Calculated properties

formula  system  method  remark  result
α-gallium(III) nitride  K dopant on a Ga site, charge +1, spin 3/2, about Cs symmetry, nucleus: Ga with 4 N at 1.92 to 1.94 Å, 1.94 Å from the atom with the most spin, mean of 4 alike  DD-PBE0 on HSE06 geometries  a state with opposed spins is lower; the ground state is unsure  e²qQ/h for ⁶⁹Ga 15.6 MHz; spin density integrated over the atom's Voronoi cell -0.007 electrons
monoclinic gallium(III) oxide  Li–S defect pair (Li$_{Ga}$–S$_{O}$), charge -1, spin 1/2, on the Ga site with 4 O at a mean 1.84 Å and the O site with 3 Ga at a mean 1.91 Å, about Cs symmetry, nucleus: Ga with 5 O at 1.94 to 2.13 Å and 1 S at 2.30 Å, 2.3 Å from the atom with the most spin, mean of 2 alike  DFT-HSE06  this charge is never the stable one  e²qQ/h for ⁶⁹Ga -11.5 MHz; η$_{EFG}$ 0.59; spin density integrated over the atom's Voronoi cell -0.003 electrons; s contribution to the site's PAW-sphere spin magnetisation -0.004 electrons; spin-up minus spin-down p occupation in the atom's PAW sphere -0.005 electrons; integrated d spin density inside the atomic PAW sphere 0.001 electrons